DFT results

PBEsol gives the (20-1) surface of Bi2Si2O7 (space group C2/m) a surface formation energy of 0.7 J/m².
r²SCAN gives NaHoP4O12 (space group P21/c, no. 14) a calculated density of 3.73 g/cc and a formation energy with respect to competing phases of -15 meV/atom.
r²SCAN gives a (1 1 0)-oriented strontium magnesium tantalate surface (space group P21/c, no. 14) a surface formation energy of 1.4 J/m².
r²SCAN gives a (2 3 0)-oriented ordered BeSn0.5Si0.5N2 surface (space group Pc, no. 7) (remark: may be polar) a surface formation energy of 2.0 J/m².